Computed values

According to HSEsol, LuLi3O3 (P2_1/m, monoclinic) has an enthalpy of formation of -2.56 eV per atom.
According to HSE, CuTlO (I4/mmm, tetragonal) (no spin) has an enthalpy of formation of -0.47 eV per atom.
At the HSEsol level, AuPtRbCs2 (P3m1, trigonal) shows a mean atomic volume of 40.7 Å3/atom.
At the GGA-PBEsol level, Ir6Zr2B (Fm-3m, cubic) shows a mean atomic volume of 14.4 Å3/atom.
According to r2SCAN+rVV10, AuCuSr2As2 (Pmmn, orthorhombic) has a volumetric mass density of 7.00 g/cm3, an E_hull (compound itself excluded from the hull) of 1 meV per atom and an atomization energy per atom of 3.99 eV per atom.
According to r2SCAN+rVV10, CsTlBiBr5 (Ima2) has an enthalpy of formation of -1.19 eV per atom.
At the r²SCAN level, Ru3Pa2Ge (R-3m, rhombohedral) shows a volumetric mass density of 13.28 g/cm3, an E_hull (compound itself excluded from the hull) of 41 meV per atom, an atomization energy per atom of 6.48 eV per atom and an electronic density of states at the Fermi level N(EF) of 0.91 per eV per atom.
At the r2SCAN+rVV10 level, MnTlF4 (C2/c, monoclinic) (remark: the magnetic order is undecided) shows a magnetization M of 0.67 μB per atom.
At the r2SCAN+D4 level, SiH2F2 (Fmm2) shows a mean atomic volume of 12.9 Å3/atom.
According to r2SCAN+rVV10, K4PdSe5 (Pmma) has a mean atomic volume of 27.5 Å3/atom.
At the HSE level, ZrSc2Se4S (C2/m, monoclinic) shows a calculated energy band gap of 1.02 eV.
According to r2SCAN+rVV10, FeIn2O5H (P3m1, trigonal) has a volumetric mass density of 6.01 g/cm3, an E_hull (compound itself excluded from the hull) of 37 meV per atom and an atomization energy per atom of 4.68 eV per atom.